Simulation summary

Cs2KCu2Cl6 (space group C2/m, #12) was studied in r²SCAN+U+rVV10, where its formation energy per atom equals -1.55 eV/atom. Within r²SCAN, Ga2Sn (space group I4/mmm) is found to have a formation energy per atom of 0.20 eV/atom. Within r²SCAN+rVV10, TlIn2AcBr6 (space group R3, #146) is found to have a formation energy per atom of -1.35 eV/atom. Within r²SCAN, Sc6TiRh5 (space group Cmmm, #65) is found to have a formation energy per atom of -0.83 eV/atom. BiP (space group C2/m) was studied in r²SCAN+rVV10, where its formation energy per atom equals 0.05 eV/atom. Within r²SCAN, Li2BaHfS4 (space group I-42m, #121) is found to have a formation energy per atom of -1.85 eV/atom. Ba2CoPdN (space group P4/mmm) was studied in r²SCAN, where its formation energy per atom equals -0.51 eV/atom. Within r²SCAN, La4Pd3Zn (space group Pmm2, #25) is found to have a formation energy per atom of -0.70 eV/atom. Cs3IF2 (space group Immm, #71) was studied in r²SCAN+rVV10, where its formation energy per atom equals -2.52 eV/atom. Within r²SCAN+rVV10, Ba2US6 (space group P42/nmc, #137) is found to have a formation energy per atom of -1.78 eV/atom. ordered Ba0.75Ca0.25B6 (space group P4/mmm, #123) was studied in r²SCAN, where its formation energy per atom equals -0.49 eV/atom. Within r²SCAN+rVV10, C22H12F8N6NiO2 (space group P-1, #2) is found to have a formation energy per atom of -0.41 eV/atom. Sr2SiSe4 (space group Pnma) was studied in r²SCAN+rVV10, where its formation energy per atom equals -1.58 eV/atom. V6CrMn (space group Amm2, #38) was studied in r²SCAN, where its formation energy per atom equals -0.03 eV/atom. Within r²SCAN+rVV10, KHgAuS2 (space group P2/c, #13) is found to have a formation energy per atom of -0.58 eV/atom. Within r²SCAN, Sr5Pd2Sn (space group I4/mcm, #140) is found to have a formation energy per atom of -0.60 eV/atom. Ba2CePaSb4 (space group P2/m) was studied in r²SCAN+rVV10, where its formation energy per atom equals -1.14 eV/atom. Within r²SCAN+rVV10, Y6Rh2AsTe3 (space group C2/m, #12) is found to have a formation energy per atom of -1.33 eV/atom. W2Rh3Zn (space group P4/mmm, #123) was studied in r²SCAN, where its formation energy per atom equals -0.28 eV/atom. La5In3S (space group P-1, #2) was studied in r²SCAN, where its formation energy per atom equals -0.99 eV/atom. Y2Fe14B (space group P42/mnm) was studied in r²SCAN, where its formation energy per atom equals -0.09 eV/atom. Within r²SCAN+U, K3CuPd2F9 (space group C2/m, #12) is found to have a formation energy per atom of -2.22 eV/atom. Within r²SCAN, ScNiRh2B (space group P4/mmm) is found to have a formation energy per atom of -0.75 eV/atom. Within r²SCAN+rVV10, C8H15NO6 (space group P1, #1) is found to have a formation energy per atom of -0.57 eV/atom. Tl3Mn2CrF9 (space group C2/m, #12) was studied in r²SCAN+U, where its formation energy per atom equals -2.52 eV/atom. Tm2Au (space group Pnma, #62) was studied in r²SCAN, where its formation energy per atom equals -0.77 eV/atom. Within r²SCAN, SrSn3 (space group P4mm, #99) is found to have a formation energy per atom of -0.40 eV/atom. FeNi2Pt6 (space group Fmmm, #69) was studied in r²SCAN, where its formation energy per atom equals -0.22 eV/atom. CeIrH4 (space group C2/c, #15) was studied in r²SCAN, where its formation energy per atom equals -0.60 eV/atom. Y4Bi2SbAs (space group P2/m) was studied in r²SCAN+rVV10, where its formation energy per atom equals -1.35 eV/atom. CuMg(SeO4)2 (space group P21/c, #14) was studied in r²SCAN, where its formation energy per atom equals -1.14 eV/atom. Within r²SCAN, CuAu-I Ga0.5Al0.5As is found to have a formation energy per atom of -0.54 eV/atom.